crystal & space group & system & method & remark & result \\
\hline
KAlTe$_2$ & I4/mcm & - & r2SCAN+rVV10 & - & average volume per atom 31.8 Å³ per atom \\
Nb-doped WS$_2$ (10^20.6 cm⁻³) grown at 1100 °C with an anion share of 0.8 & - & - & HSE06 defect energies with mass action & in holes, at the solubility limit & log10 of the doping limit in cm⁻³ 20.66 \\
Ac$_4$(AsO$_3$)$_3$(AsO$_4$) & P1 & start: r²SCAN & G0W0 from r2SCAN & - & lowest direct QP gap from one-shot GW starting from r2SCAN 6.01 eV; difference between the direct and fundamental band gaps (G0W0 from r2SCAN) 0.00 eV \\
PbFCl-type BiOBr & - & - & the Wannier-Mott model (on r2SCAN's masses and permittivity) & by the Wannier-Mott model & calculated exciton binding energy included in the optical gap 0.11 eV \\
Li$_5$SiN$_3$ & C222$_1$ & - & r²SCAN & - & formation energy from the elements -0.86 eV atom⁻¹ \\
CdZnP$_2$O$_7$ & C2 & - & evGW0 from r2SCAN & - & smallest direct gap from eigenvalue self-consistent GW0 7.46 eV \\
(111) W$_3$B surface & Cmcm & - & r²SCAN & - & γ$_{surf}$ 3.13 J/m2 \\
Dy$_2$NiSi$_2$ & Immm & - & r²SCAN & 4f moments left out & maximum atomic magnetic moment μ$_{max}$ 0.10 μ_B; μ_0M_s 0.07 T; magnitude of the spin polarization at the Fermi level 23 %; energy of the lowest non-ferromagnetic order relative to the ferromagnetic state 7 meV per magnetic atom \\
Si: silicon with 1 C, 1 O and 1 H added, in charge state −1, structure 85fb9e & - & - & PBEsol & - & E − E$_{start}$ -1.77 eV \\
Ga$_2$Al$_2$SeS$_5$ & P2/m & - & HSE & - & calculated E$_g$ (direct) 2.61 eV \\
Rb3Cd2Br2F5 & I4/mmm & - & GGA-PBEsol & - & magnetic moment 0.00 Bohr magnetons per atom \\
Nd2Ta2O7Cl2 & C2/m & - & HSE & 4f levels left out & calculated E$_g$ (direct) 4.81 eV \\